When the (201) surface of Ti3Nb2C4 [C2/m] is calculated with r2SCAN, the electron work function is 3.6 eV.
When the (211) facet of cubic TiTaTc₂ [Fm3̄m] is calculated with r2SCAN, the electron work function is 3.9 eV.